DFT-r2SCAN predicts that CsSnPO4 (Pnma, #62) has an average atomic basin volume of cesium from Bader analysis of 38.0 Å3, an average atomic basin volume of tin from Bader analysis of 25.2 Å3, an average atomic basin volume of phosphorus from Bader analysis of 2.8 Å3 and an average atomic basin volume of oxygen from Bader analysis of 17.2 Å3. DFT-r2SCAN gives CdPt3O6 (Cmmm, #65) an average atomic basin volume of cadmium from Bader analysis of 13.6 Å3, an average atomic basin volume of platinum from Bader analysis of 14.4 Å3 and an average atomic basin volume of oxygen from Bader analysis of 10.1 Å3. DFT-r2SCAN predicts that YMg5Au6 (P2/m) has an average atomic basin volume of yttrium from Bader analysis of 14.2 Å3, an average atomic basin volume of magnesium from Bader analysis of 5.9 Å3 and an average atomic basin volume of gold from Bader analysis of 29.9 Å3. DFT-r2SCAN gives Sc2Cr4Zn3C3 (C2/c, #15) an average atomic basin volume of scandium from Bader analysis of 10.5 Å3, an average atomic basin volume of chromium from Bader analysis of 10.4 Å3, an average atomic basin volume of zinc from Bader analysis of 17.9 Å3 and an average atomic basin volume of carbon from Bader analysis of 11.2 Å3. DFT-r2SCAN gives ZrVAs (I4/mmm, #139) an average atomic basin volume of zirconium from Bader analysis of 15.4 Å3, an average atomic basin volume of vanadium from Bader analysis of 12.5 Å3 and an average atomic basin volume of arsenic from Bader analysis of 22.5 Å3. r2SCAN+rVV10 predicts that Ba5SeS4 (Immm, #71) has an average atomic basin volume of barium from Bader analysis of 27.9 Å3, an average atomic basin volume of selenium from Bader analysis of 41.7 Å3 and an average atomic basin volume of sulfur from Bader analysis of 38.0 Å3. DFT-r2SCAN predicts that TaNb6Ru (I4/mmm, #139) has an average atomic basin volume of tantalum from Bader analysis of 17.6 Å3, an average atomic basin volume of niobium from Bader analysis of 16.7 Å3 and an average atomic basin volume of ruthenium from Bader analysis of 20.6 Å3. DFT-r2SCAN gives Cs3NaW2O8 (P-3m1, #164) an average atomic basin volume of cesium from Bader analysis of 34.4 Å3, an average atomic basin volume of sodium from Bader analysis of 9.4 Å3, an average atomic basin volume of tungsten from Bader analysis of 11.6 Å3 and an average atomic basin volume of oxygen from Bader analysis of 19.2 Å3.